Cu (Fm-3m), solute Al on the (111) surface, unreconstructed, with the A step (close-packed, with a square microfacet), on the vicinal (557) surface with terraces 12.4 Å wide, one Al per 7.6 Å of step, with Al in place of a top-layer Cu atom in the terrace's middle
functional: PBEsol
height h above the ideal (unrelaxed) terrace: 0.10 Å
d_min(Al-Cu): 2.51 Å

Ru (P6_3/mmc), atomic O adsorbate on the (0001)-oriented surface, oxygen bonded to 3 terrace ruthenium atoms in an hcp hollow in the middle of the terrace, one adsorbate per 8.1 Å of step, for the close-packed B step with a triangular microfacet on unreconstructed vicinal (01-19), terraces of mean width 10.5 Å separated by alternating A and B steps
functional: PBEsol
height h above the ideal (unrelaxed) terrace: 1.12 Å
d_min(O-Ru): 1.98 Å